Relaxed structures from a DFT study of CH3C(CH)O adsorbed on Al-terminated NiAl(100)

They can include metastable forms and reference structures, such as a clean host or a free molecule. Learned potentials proposed many of the starting structures, and made any amorphous part.

A slab (Al48C3H4Ni36O), relaxed in rev-vdW-DF2 with the first 48 atoms held:
92
Lattice="10.3862 0 0 -3.9947 9.5872 0 0 0 25" pbc="T T F"
Al 1.997 0.4 6
Al 5.992 1.198 6
Al -0.399 1.997 6
Al 3.595 2.796 6
Al 7.59 3.595 6
Al 1.198 4.394 6
Al 5.193 5.193 6
Al -1.198 5.992 6
Al 2.796 6.791 6
Al 6.791 7.59 6
Al 0.399 8.389 6
Al 4.394 9.188 6
Ni 0 0 7.44
Ni 3.995 0.799 7.44
Ni 7.989 1.598 7.44
Ni 1.598 2.397 7.44
Ni 5.593 3.196 7.44
Ni -0.799 3.995 7.44
Ni 3.196 4.794 7.44
Ni 7.19 5.593 7.44
Ni 0.799 6.392 7.44
Ni 4.794 7.19 7.44
Ni -1.598 7.989 7.44
Ni 2.397 8.788 7.44
Al 1.997 0.4 8.881
Al 5.992 1.198 8.881
Al -0.399 1.997 8.881
Al 3.595 2.796 8.881
Al 7.59 3.595 8.881
Al 1.198 4.394 8.881
Al 5.193 5.193 8.881
Al -1.198 5.992 8.881
Al 2.796 6.791 8.881
Al 6.791 7.59 8.881
Al 0.399 8.389 8.881
Al 4.394 9.188 8.881
Ni 0 0 10.321
Ni 3.995 0.799 10.321
Ni 7.989 1.598 10.321
Ni 1.598 2.397 10.321
Ni 5.593 3.196 10.321
Ni -0.799 3.995 10.321
Ni 3.196 4.794 10.321
Ni 7.19 5.593 10.321
Ni 0.799 6.392 10.321
Ni 4.794 7.19 10.321
Ni -1.598 7.989 10.321
Ni 2.397 8.788 10.321
Al 5.22 5.188 11.745
Al -1.191 6.005 11.748
Al 1.997 0.439 11.776
Al 5.995 1.154 11.804
Al -0.385 2.017 11.776
Al 3.612 2.757 11.767
Al 7.594 3.591 11.778
Al 1.196 4.392 11.764
Al 2.796 6.792 11.769
Al 6.751 7.597 11.753
Al 0.405 8.42 11.795
Al 4.359 9.171 11.791
Ni 3.241 4.749 13.117
Ni 10.35 0.008 13.201
Ni 8.03 1.61 13.225
Ni 7.241 5.63 13.175
Ni 0.795 6.393 13.182
Ni -1.665 8.043 13.153
Ni 1.632 2.475 13.328
Ni 5.604 3.116 13.299
Ni -0.789 4.051 13.296
Ni 4.731 7.169 13.322
Ni 3.98 0.82 13.393
Ni 2.382 8.616 13.442
Al 5.289 5.176 14.507
Al 1.931 0.405 14.61
Al 6.053 1.129 14.616
Al -0.387 2.006 14.619
Al 7.602 3.616 14.621
Al -1.223 6.075 14.613
Al 6.776 7.599 14.599
Al 0.3 8.34 14.642
Al 4.407 9.195 14.639
Al 3.608 2.862 14.679
Al 1.164 4.455 14.651
Al 2.782 6.559 14.719
C 2.069 5.284 16.294
O 3.549 3.398 16.432
C 2.917 4.399 16.99
H 1.495 5.93 16.975
C 3.17 4.511 18.465
H 4.255 4.582 18.639
H 2.668 5.379 18.907
H 2.829 3.592 18.967

A slab (Al48C3H4Ni36O), relaxed in rev-vdW-DF2 with the first 48 atoms held:
92
Lattice="10.3862 0 0 -3.9947 9.5872 0 0 0 25" pbc="T T F"
Al 1.997 0.4 6
Al 5.992 1.198 6
Al -0.399 1.997 6
Al 3.595 2.796 6
Al 7.59 3.595 6
Al 1.198 4.394 6
Al 5.193 5.193 6
Al -1.198 5.992 6
Al 2.796 6.791 6
Al 6.791 7.59 6
Al 0.399 8.389 6
Al 4.394 9.188 6
Ni 0 0 7.44
Ni 3.995 0.799 7.44
Ni 7.989 1.598 7.44
Ni 1.598 2.397 7.44
Ni 5.593 3.196 7.44
Ni -0.799 3.995 7.44
Ni 3.196 4.794 7.44
Ni 7.19 5.593 7.44
Ni 0.799 6.392 7.44
Ni 4.794 7.19 7.44
Ni -1.598 7.989 7.44
Ni 2.397 8.788 7.44
Al 1.997 0.4 8.881
Al 5.992 1.198 8.881
Al -0.399 1.997 8.881
Al 3.595 2.796 8.881
Al 7.59 3.595 8.881
Al 1.198 4.394 8.881
Al 5.193 5.193 8.881
Al -1.198 5.992 8.881
Al 2.796 6.791 8.881
Al 6.791 7.59 8.881
Al 0.399 8.389 8.881
Al 4.394 9.188 8.881
Ni 0 0 10.321
Ni 3.995 0.799 10.321
Ni 7.989 1.598 10.321
Ni 1.598 2.397 10.321
Ni 5.593 3.196 10.321
Ni -0.799 3.995 10.321
Ni 3.196 4.794 10.321
Ni 7.19 5.593 10.321
Ni 0.799 6.392 10.321
Ni 4.794 7.19 10.321
Ni -1.598 7.989 10.321
Ni 2.397 8.788 10.321
Al -0.421 2.022 11.748
Al 1.177 4.41 11.748
Al 2.024 0.394 11.751
Al 5.998 1.188 11.812
Al 3.616 2.778 11.752
Al 7.596 3.589 11.812
Al 5.22 5.173 11.752
Al -1.205 6.004 11.806
Al 2.781 6.808 11.754
Al 6.813 7.564 11.764
Al 0.391 8.399 11.81
Al 4.359 9.192 11.753
Ni 10.374 0.001 13.047
Ni 3.194 4.789 13.107
Ni 1.609 2.409 13.168
Ni 4.806 7.162 13.151
Ni 3.969 0.814 13.341
Ni 5.581 3.189 13.253
Ni -0.786 4.018 13.302
Ni 0.825 6.398 13.255
Ni 2.4 8.771 13.338
Ni 8.032 1.542 13.407
Ni 7.176 5.604 13.357
Ni -1.651 8.032 13.377
Al 1.896 0.458 14.597
Al -0.322 2.006 14.56
Al 3.557 2.852 14.615
Al 1.261 4.397 14.6
Al 5.126 5.183 14.603
Al 2.849 6.734 14.61
Al 4.48 9.096 14.594
Al 5.978 1.207 14.664
Al 7.58 3.588 14.655
Al -1.167 5.999 14.652
Al 6.733 7.608 14.665
Al 0.395 8.377 14.661
O 0.614 1.02 16.008
C 5.899 8.494 16.29
C 10.175 0.183 16.728
H 5.293 7.914 16.999
H 9.127 1.79 17.68
C 9.628 0.844 17.95
H 8.915 0.195 18.472
H 0.068 1.107 18.631

A slab (Al48C3H4Ni36O), relaxed in rev-vdW-DF2 with the first 48 atoms held:
92
Lattice="10.3862 0 0 -3.9947 9.5872 0 0 0 25" pbc="T T F"
Al 1.997 0.4 6
Al 5.992 1.198 6
Al -0.399 1.997 6
Al 3.595 2.796 6
Al 7.59 3.595 6
Al 1.198 4.394 6
Al 5.193 5.193 6
Al -1.198 5.992 6
Al 2.796 6.791 6
Al 6.791 7.59 6
Al 0.399 8.389 6
Al 4.394 9.188 6
Ni 0 0 7.44
Ni 3.995 0.799 7.44
Ni 7.989 1.598 7.44
Ni 1.598 2.397 7.44
Ni 5.593 3.196 7.44
Ni -0.799 3.995 7.44
Ni 3.196 4.794 7.44
Ni 7.19 5.593 7.44
Ni 0.799 6.392 7.44
Ni 4.794 7.19 7.44
Ni -1.598 7.989 7.44
Ni 2.397 8.788 7.44
Al 1.997 0.4 8.881
Al 5.992 1.198 8.881
Al -0.399 1.997 8.881
Al 3.595 2.796 8.881
Al 7.59 3.595 8.881
Al 1.198 4.394 8.881
Al 5.193 5.193 8.881
Al -1.198 5.992 8.881
Al 2.796 6.791 8.881
Al 6.791 7.59 8.881
Al 0.399 8.389 8.881
Al 4.394 9.188 8.881
Ni 0 0 10.321
Ni 3.995 0.799 10.321
Ni 7.989 1.598 10.321
Ni 1.598 2.397 10.321
Ni 5.593 3.196 10.321
Ni -0.799 3.995 10.321
Ni 3.196 4.794 10.321
Ni 7.19 5.593 10.321
Ni 0.799 6.392 10.321
Ni 4.794 7.19 10.321
Ni -1.598 7.989 10.321
Ni 2.397 8.788 10.321
Al 6.788 7.615 11.744
Al 1.995 0.364 11.78
Al 5.993 1.232 11.78
Al -0.389 1.972 11.772
Al 3.626 2.815 11.783
Al 7.595 3.568 11.762
Al 1.231 4.395 11.785
Al 5.164 5.189 11.753
Al -1.165 5.997 11.752
Al 2.764 6.785 11.781
Al 0.37 8.37 11.783
Al 4.378 9.218 11.775
Ni 7.198 5.596 13.049
Ni 3.986 0.795 13.233
Ni 1.664 2.352 13.184
Ni -0.778 3.964 13.169
Ni 4.765 7.204 13.184
Ni 2.338 8.827 13.171
Ni 5.652 3.277 13.348
Ni 6.353 9.579 13.3
Ni 8.015 1.634 13.355
Ni 3.204 4.833 13.364
Ni 0.794 6.356 13.355
Ni -1.641 7.896 13.374
Al 1.996 0.375 14.625
Al 5.971 1.206 14.616
Al -0.323 2.007 14.628
Al 3.624 2.792 14.625
Al 1.196 4.315 14.636
Al 5.257 5.283 14.602
Al -1.244 5.875 14.601
Al 2.796 6.871 14.641
Al 6.71 7.563 14.565
Al 0.387 8.393 14.63
Al 4.321 9.177 14.624
Al 7.642 3.635 14.671
O 6.227 6.294 16.01
C 8.064 4.775 16.295
C 7.31 5.843 16.733
H -1.539 4.473 17.004
H -2.755 7.726 17.707
C 7.55 6.655 17.962
H -1.924 6.338 18.481
H 6.689 6.557 18.643

A slab (Al48C3H4Ni36O), relaxed in rev-vdW-DF2 with the first 48 atoms held:
92
Lattice="10.3862 0 0 -3.9947 9.5872 0 0 0 25" pbc="T T F"
Al 1.997 0.4 6
Al 5.992 1.198 6
Al -0.399 1.997 6
Al 3.595 2.796 6
Al 7.59 3.595 6
Al 1.198 4.394 6
Al 5.193 5.193 6
Al -1.198 5.992 6
Al 2.796 6.791 6
Al 6.791 7.59 6
Al 0.399 8.389 6
Al 4.394 9.188 6
Ni 0 0 7.44
Ni 3.995 0.799 7.44
Ni 7.989 1.598 7.44
Ni 1.598 2.397 7.44
Ni 5.593 3.196 7.44
Ni -0.799 3.995 7.44
Ni 3.196 4.794 7.44
Ni 7.19 5.593 7.44
Ni 0.799 6.392 7.44
Ni 4.794 7.19 7.44
Ni -1.598 7.989 7.44
Ni 2.397 8.788 7.44
Al 1.997 0.4 8.881
Al 5.992 1.198 8.881
Al -0.399 1.997 8.881
Al 3.595 2.796 8.881
Al 7.59 3.595 8.881
Al 1.198 4.394 8.881
Al 5.193 5.193 8.881
Al -1.198 5.992 8.881
Al 2.796 6.791 8.881
Al 6.791 7.59 8.881
Al 0.399 8.389 8.881
Al 4.394 9.188 8.881
Ni 0 0 10.321
Ni 3.995 0.799 10.321
Ni 7.989 1.598 10.321
Ni 1.598 2.397 10.321
Ni 5.593 3.196 10.321
Ni -0.799 3.995 10.321
Ni 3.196 4.794 10.321
Ni 7.19 5.593 10.321
Ni 0.799 6.392 10.321
Ni 4.794 7.19 10.321
Ni -1.598 7.989 10.321
Ni 2.397 8.788 10.321
Al -0.377 1.984 11.748
Al 4.426 9.177 11.748
Al 2.011 0.398 11.806
Al 5.977 1.221 11.751
Al 3.607 2.792 11.81
Al 7.565 3.607 11.752
Al 1.22 4.387 11.754
Al 5.181 5.194 11.812
Al -1.227 6.009 11.752
Al 2.814 6.76 11.753
Al 6.783 7.593 11.812
Al 0.367 8.399 11.764
Ni 2.403 8.777 13.047
Ni -0.802 3.991 13.107
Ni 7.996 1.613 13.169
Ni 0.768 6.392 13.15
Ni 0.017 0.021 13.302
Ni 1.594 2.424 13.255
Ni 5.617 3.178 13.341
Ni 3.179 4.79 13.339
Ni 7.189 5.579 13.253
Ni 4.055 0.766 13.377
Ni 4.726 7.208 13.406
Ni -1.582 7.98 13.357
Al 6.086 1.127 14.597
Al -0.421 2.055 14.6
Al 7.656 3.581 14.615
Al 1.126 4.42 14.61
Al -1.181 5.926 14.603
Al 2.679 6.834 14.593
Al 4.373 9.262 14.559
Al 1.992 0.431 14.652
Al 3.586 2.787 14.661
Al 5.206 5.183 14.664
Al 6.788 7.578 14.654
Al 0.439 8.342 14.665
O 7.098 0.159 16.008
C 1.578 7.912 16.29
C 2.648 8.662 16.727
H 1.276 7.129 16.999
H 4.535 8.309 17.679
C 3.469 8.411 17.949
H 3.143 7.504 18.472
H 3.395 9.275 18.629

A slab (Al48C3H4Ni36O), relaxed in rev-vdW-DF2 with the first 48 atoms held:
92
Lattice="10.3862 0 0 -3.9947 9.5872 0 0 0 25" pbc="T T F"
Al 1.997 0.4 6
Al 5.992 1.198 6
Al -0.399 1.997 6
Al 3.595 2.796 6
Al 7.59 3.595 6
Al 1.198 4.394 6
Al 5.193 5.193 6
Al -1.198 5.992 6
Al 2.796 6.791 6
Al 6.791 7.59 6
Al 0.399 8.389 6
Al 4.394 9.188 6
Ni 0 0 7.44
Ni 3.995 0.799 7.44
Ni 7.989 1.598 7.44
Ni 1.598 2.397 7.44
Ni 5.593 3.196 7.44
Ni -0.799 3.995 7.44
Ni 3.196 4.794 7.44
Ni 7.19 5.593 7.44
Ni 0.799 6.392 7.44
Ni 4.794 7.19 7.44
Ni -1.598 7.989 7.44
Ni 2.397 8.788 7.44
Al 1.997 0.4 8.881
Al 5.992 1.198 8.881
Al -0.399 1.997 8.881
Al 3.595 2.796 8.881
Al 7.59 3.595 8.881
Al 1.198 4.394 8.881
Al 5.193 5.193 8.881
Al -1.198 5.992 8.881
Al 2.796 6.791 8.881
Al 6.791 7.59 8.881
Al 0.399 8.389 8.881
Al 4.394 9.188 8.881
Ni 0 0 10.321
Ni 3.995 0.799 10.321
Ni 7.989 1.598 10.321
Ni 1.598 2.397 10.321
Ni 5.593 3.196 10.321
Ni -0.799 3.995 10.321
Ni 3.196 4.794 10.321
Ni 7.19 5.593 10.321
Ni 0.799 6.392 10.321
Ni 4.794 7.19 10.321
Ni -1.598 7.989 10.321
Ni 2.397 8.788 10.321
Al 1.192 4.381 11.748
Al 5.167 5.198 11.745
Al 1.997 0.36 11.776
Al 6.028 1.215 11.791
Al -0.405 1.967 11.795
Al 3.635 2.789 11.753
Al 7.59 3.594 11.769
Al -1.196 5.994 11.764
Al 2.792 6.796 11.778
Al 6.774 7.629 11.767
Al 0.386 8.369 11.776
Al 4.391 9.232 11.804
Ni 7.146 5.637 13.117
Ni 4.031 0.791 13.201
Ni 1.665 2.344 13.153
Ni -0.795 3.993 13.182
Ni 3.145 4.756 13.175
Ni 2.356 8.777 13.225
Ni 5.656 3.217 13.323
Ni 0.789 6.336 13.296
Ni 4.783 7.27 13.299
Ni -1.632 7.911 13.328
Ni 8.004 1.771 13.442
Ni -3.98 9.566 13.393
Al 5.097 5.21 14.508
Al 2.064 0.395 14.61
Al 5.98 1.191 14.639
Al -0.3 2.047 14.642
Al 3.61 2.788 14.599
Al 1.224 4.311 14.612
Al 2.784 6.771 14.621
Al 0.387 8.38 14.619
Al 4.333 9.257 14.616
Al 7.604 3.828 14.72
Al -1.164 5.932 14.651
Al 6.779 7.524 14.678
C -2.068 5.103 16.294
O 6.841 6.991 16.432
H -1.493 4.458 16.975
C 7.475 5.991 16.991
C 7.228 5.885 18.467
H 6.144 5.811 18.646
H 7.735 5.021 18.911
H -2.818 6.808 18.963
